Q: What does r2SCAN ΔSCF on r2SCAN+rVV10 geometries give for an O atom (in C12H28HfO4; bonded to C and Hf; O-C 1.41 Å, O-Hf 1.94 Å) of reacted Hf(OiPr)4 (split into C9H21HfO3 (on O) and C3H7O (on Si)) on amorphous SiO2 surface at a coverage of 4.1 OH per nm² (adsorbate coverage of 0.34 per nm²) (remark: not checked against measurements; one small patch, and a learned potential made the glass; the surface is metastable, as it has a lower form; other products may be lower)?
A: The core-level O 1s binding-energy shift (relative to O bonded to C and Hf in gaseous Hf(OiPr)4) is -0.69 eV, the initial-state part of the O 1s shift (relative to O bonded to C and Hf in gaseous Hf(OiPr)4) is -0.09 eV and the final-state (screening) part of the O 1s shift (relative to O bonded to C and Hf in gaseous Hf(OiPr)4) is -0.60 eV.